According to PBE+D3(BJ), a bismuth atom occupying a selenium lattice site (Bi_{Se}) (site 4 of 4) in Hf3Ta2S6Se4 [#156] (on 1 of 12 sublattice sites) has a unit-cell edge length a of 3.520 Å, a lattice parameter c of 29.85 Å, an average nearest-neighbor distance at the 3-coordinate dopant site of 3.045 Å and a ΔV_atom/V_atom of 0.372 %.

According to GGA-PBEsol, ZrTi4N5 [#87] has a bulk modulus B of 287 GPa.

At the PBEsol+D3(BJ) level, fcc Au shows a density of states within about 0.2 eV of the Fermi energy of 0.281 states/eV per atom and an avg. Fermi velocity vF of 13.48 10⁵ m/s.

At the GGA-PBE level, InAl3P4 [#121] shows a computed largest spacing between adjacent energy levels near the Fermi level of 1.692 eV and a computed E_gap (HOMO-LUMO) of 1.692 eV.

According to PW91, K2PbSiTe4 [C2/m] has a density of states within about 0.4 eV of the Fermi energy of 0.523 states/eV per atom.

At the GGA-PBEsol level, a strontium atom occupying a calcium lattice site (Sr_{Ca}) in infinite-layer CaCuO2 (on 1 of 8 sublattice sites) shows a substitutional energy of 0.36 eV.

At the BLYP level, the (001) surface of α-ZrSi [#62] (thickness t = 10.6 Å) (remark: doubtful: it includes the strain energy of another functional's geometry) shows a surface energy γ of 1.80 J m⁻².

At the GGA-PBE level, the (110) surface of B2 RhAl [#221] (thickness t = 4.2 Å) shows a density of states within about 0.2 eV of the Fermi energy of 0.612 states/eV per atom.

According to r2SCAN+rVV10, the (100) surface of KAlF4 [#119] (thickness t = 18.3 Å) has a computed band gap of 7.30 eV.

According to DFT-LDA, a titanium atom occupying a tantalum lattice site (Ti_{Ta}) in K2TaNbO6 [#123] (on 1 of 4 sublattice sites) has a unit-cell edge length a of 3.951 Å, a lattice parameter c of 7.902 Å, an average nearest-neighbor distance at the 6-coordinate dopant site of 1.971 Å and a ΔV_atom/V_atom of -0.643 %.

At the GGA-PBEsol level, Ge substituting for Bi in K2AgBiSb2 [P-4m2] (1 in 4) shows a substitutional energy of -0.10 eV.

At the HSE06+D3(BJ) level, the (110) surface of LiAsSe2 [#12] (thickness t = 10.9 Å) shows an E_vac − E_CBM of 4.53 eV.

According to GGA-PBE, AgIr3 [#221] has a cell volume per atom of 15.2 Å³ per atom.

According to DFT-LDA, the (010) surface of GaAlAs2 [#8] (thickness t = 8.0 Å) has a valence band maximum below the vacuum level of 5.42 eV.

At the PW91 level, the (100) surface of TaW [#65] (thickness t = 11.2 Å) shows a density of states within about 0.2 eV of the Fermi energy of 1.095 states/eV per atom.

At the GGA-PBE level, Ta3Mo [#225] shows a bulk modulus B of 210 GPa.